| compound | case | functional | remark | result |
|---|---|---|---|---|
| Hf(NEt2)4 adsorbed on Si(100)-(2×1), with one H on each dimer atom | adsorbed without dissociation, 0.42/nm² | rev-vdW-DF2//r2SCAN+rVV10 | not checked against measurements | E_ad (negative values indicate attraction to the surface) -0.77 eV |
| HfCl4 adsorbed on a clean 4H-SiC (11-20) slab | adsorbed without dissociation, 0.93/nm² | RPA@PBEsol//r2SCAN+rVV10 | not checked against measurements | E_ad (negative values indicate attraction to the surface) -2.83 eV |
| adsorbed SiCl(CH3)3 on the bare (110) facet of GaAs | adsorbed without dissociation, 0.74/nm² | ωB97M-V//r2SCAN+rVV10 | the same calculation in r2SCAN+rVV10 missed its lab check | E_ad (negative values indicate attraction to the surface) -0.71 eV |
| SiMe3(NHSiMe3) adsorbed on bare Rh(111) | coverage 1.01 per nm², intact | rev-vdW-DF2 | the same calculation in r2SCAN+rVV10 missed its lab check; at best metastable, as a reacted form is lower in r2SCAN+rVV10 | E_ad (negative values indicate attraction to the surface) -0.84 eV |
| AlMe2Cl adsorbed on fluorinated bixbyite Y2O3(111), with 3.1 bridging F per nm² | adsorbed without dissociation, 0.52/nm² | rev-vdW-DF2//r2SCAN+rVV10 | not checked against measurements; counts from the monomer, though the vapour can be largely dimers | E_ad (negative values indicate attraction to the surface) -2.64 eV |
| SO2 on Si0.5Ge0.5(100)-(2×1):H, one H on every dimer atom | adsorbed without dissociation, 0.82/nm² | r2SCAN+rVV10 | not checked against measurements; one random arrangement of the alloy | E_ad (negative values indicate attraction to the surface) -0.27 eV |
| imidazole adsorbed on α-cristobalite SiO2(101) with 2.4 OSiMe3 and 2.4 OH per nm² | adsorbed without dissociation, 0.61/nm² | rev-vdW-DF2//r2SCAN+rVV10 | not checked against measurements; one of several forms of this termination | E_ad (negative values indicate attraction to the surface) -0.81 eV |
| SiCl3CH3 adsorbed on Cu(111) | - | r2SCAN+rVV10//rev-vdW-DF2 | the same calculation in rev-vdW-DF2 missed its lab check | adsorption energy, with more negative values meaning stronger binding -0.54 eV; reaction energy of formation from gaseous CH4, SiH4, HCl and H2 -3.03 eV |